{"formula": "Ag4Pb2S2Te3Se", "sg": "P1", "case": "on the lattice of Ag4Sn2S2Te3Se", "xc": "DFT (PBEsol)", "lowest zone-centre optic mode frequency (negative when imaginary) [cm⁻¹]": 27.30}
{"formula": "tetrarooseveltite (bismuth arsenate)", "case": "-1.5% biaxial (110) strain at constant perpendicular cell length", "xc": "mTASK", "calculated band-gap energy [eV]": 4.5}
{"formula": "Nb3Sr2NaO10", "sg": "P4/mmm, No. 123", "xc": "SevenNet-l3i5 (machine-learned potential)", "lowest zone-centre optic mode frequency (negative when imaginary) [cm⁻¹]": -110.2}
{"formula": "NiMnO2", "sg": "Cmmm, No. 65", "xc": "DFT (r2SCAN)", "remark": "doubtful", "average volume per atom [Å³ per atom]": 10}
{"formula": "ZnN2F2", "sg": "C2/m, No. 12", "xc": "DFT-LDA", "remark": "doubtful", "directionally averaged hole effective mass (harmonic mean) [m_e]": 3.182}
{"formula": "AgBa2As", "sg": "R-3m, No. 166", "xc": "vdW-DF3-opt1", "average volume per atom [Å³ per atom]": 38}
{"formula": "Ag2Hg2P2Se7S", "sg": "P1", "xc": "DFT (r2SCAN)", "calculated band-gap energy [eV]": 1.3}
{"formula": "Ni4ZrTi2Sb4", "sg": "I-42m, No. 121", "case": "shear strain of +1.5% between the [100] and [001] directions", "xc": "DFT (r2SCAN)", "E(ε) − E(0) [meV per atom]": 0.875, "shear stress σ_s [GPa]": 0.989}
{"formula": "WSnS4", "sg": "R3m, No. 160", "xc": "r2SCAN+D3(BJ)", "ρ [g/cc]": 5.914, "⟨d_NN⟩ [Å]": 2.494, "lattice constant a [Å]": 3.367, "unit cell dimension c [Å]": 36.97, "⟨d_NN⟩ (W site, 6-fold coordination) [Å]": 2.455}
{"formula": "BeCd2STe2", "sg": "P63mc", "case": "on the lattice of BeZn2STe2", "xc": "hybrid DFT (HSE06)", "calculated band-gap energy [eV]": 1.4}
{"formula": "BiSrRb", "sg": "P4/nmm, No. 129", "xc": "PET-OMat-S (machine-learned potential)", "remark": "without LO-TO splitting", "maximum zone-center phonon frequency (no LO-TO splitting) [cm⁻¹]": 121}
{"formula": "Ag4HF3", "sg": "Pm-3m, No. 221", "xc": "DFT (PBEsol)", "directionally averaged hole effective mass (harmonic mean) [m_e]": 0.474, "elastic modulus C11 [GPa]": 110.4, "elastic modulus C12 [GPa]": 64.60, "elastic modulus C44 [GPa]": -4.41}
{"formula": "BeCN2", "sg": "I-4m2, No. 119", "xc": "DFT (r2SCAN)", "remark": "doubtful", "lattice thermal conductivity at 300 K, averaged over x, y and z [W/m-K]": 59.09, "κ_L perpendicular to c at 300 K [W/m-K]": 64.87, "c-axis component of the lattice thermal conductivity tensor at 300 K [W/m-K]": 47.54, "lattice thermal conductivity (κ_xx + κ_yy + κ_zz)/3 at 300 K with one isotope per element [W/m-K]": 59.24}
{"formula": "SeO2", "sg": "Fdd2", "xc": "DFT (PBEsol)", "lowest zone-centre optic mode frequency (negative when imaginary) [cm⁻¹]": 24.45}
{"formula": "ordered Ta0.5Nb0.5Pd2", "sg": "Pmmm, No. 47", "xc": "TM", "N(E) within ~0.2 eV of E_F [states/eV per atom]": 0.636}
{"formula": "CdBe3Te4", "sg": "P-43m, No. 215", "case": "in the unit cell of Be3ZnTe4", "xc": "DFT (r2SCAN)", "remark": "without LO-TO splitting", "maximum zone-center phonon frequency (no LO-TO splitting) [cm⁻¹]": 503}
{"formula": "CuSrLiF6", "sg": "P312, No. 149", "xc": "r2SCAN+D4", "heat of formation [eV/atom]": -2.9}
{"formula": "GaAlB3N5", "sg": "R3m", "case": "at 10 GPa", "xc": "HSE06+BSE", "E_B of the lowest-lying direct exciton [eV]": 0.510, "photon energy of the first optically allowed exciton resonance [eV]": 4.163, "refractive index n at 589 nm with electron-hole interaction": 2.175}
{"formula": "Ca6SiGeO2", "sg": "Imm2, No. 44", "xc": "hybrid DFT (HSE06)", "highest Γ-point phonon frequency of the simulation cell [cm⁻¹]": 384.9, "formation energy referenced to the Imma phases of Ca3SiO and Ca3GeO [meV per atom]": 0.071}
{"formula": "SnRaF6", "sg": "R-3, No. 148", "case": "at 12 GPa", "xc": "hybrid DFT (HSE06)", "calculated smallest direct gap [eV]": 7.904}
{"formula": "cadmium aluminate", "sg": "P-42m, No. 111", "xc": "DFT (r2SCAN)", "remark": "doubtful", "directionally averaged hole effective mass (harmonic mean) [m_e]": 4.495}
{"formula": "CuAgLaSr", "sg": "F-43m, No. 216", "case": "in the unit cell of CaLaAgCu", "xc": "WC", "N(E) within ~0.2 eV of E_F [states/eV per atom]": 0.737, "Fermi-surface average of v_F [10⁵ m/s]": 4.174}
{"formula": "GaIn5As3P3", "sg": "P3m1, No. 156", "xc": "BEEF-vdW", "remark": "doubtful: it includes the strain energy of another functional's geometry", "heat of formation [eV/atom]": -0.2}
{"formula": "Ga3Tl3S3Te2Se", "sg": "P31m, No. 157", "xc": "rVV10", "remark": "without LO-TO splitting", "maximum zone-center phonon frequency (no LO-TO splitting) [cm⁻¹]": 223}
{"formula": "WHf", "sg": "P2_1/m, No. 11", "xc": "LAK", "N(E) within ~0.2 eV of E_F [states/eV per atom]": 0.905, "Fermi-surface average of v_F [10⁵ m/s]": 3.776}
{"formula": "Mg2BaAs2O8", "sg": "R-3, No. 148", "case": "at 4.5 GPa", "xc": "r2SCAN+D4", "calculated smallest direct gap [eV]": 4.590}
{"formula": "Au2InSn", "sg": "R3m", "xc": "TM", "N(E) within ~0.2 eV of E_F [states/eV per atom]": 0.390}
{"formula": "Al6GaAs5Sb2", "sg": "R3m, No. 160", "xc": "DFT (r2SCAN)", "average volume per atom [Å³ per atom]": 25}
{"formula": "PdHfGe", "sg": "P6_3mc, No. 186", "xc": "DFT (PBEsol)", "remark": "without LO-TO splitting", "maximum zone-center phonon frequency (no LO-TO splitting) [cm⁻¹]": 232}
{"formula": "KCsTe", "sg": "F-43m, No. 216", "xc": "GW (G0W0@HSE06)", "calculated band-gap energy [eV]": 3.4}
{"formula": "Ca4O4Br3Cl", "sg": "Cm, No. 8", "xc": "MACE-MPA-0+D3(BJ) (machine-learned potential)", "average volume per atom [Å³ per atom]": 21}
{"formula": "SrMg2As2", "sg": "P-3m1", "case": "+3% uniaxial strain along [0001]", "xc": "DFT (PBEsol)", "lattice constant a [Å]": 4.375, "unit cell dimension c [Å]": 7.563, "ρ [g/cc]": 3.789, "⟨d_NN⟩ [Å]": 2.771, "min. As–1NN distance [Å]": 2.662, "longest As–X distance (X = first-shell neighbor) [Å]": 2.766}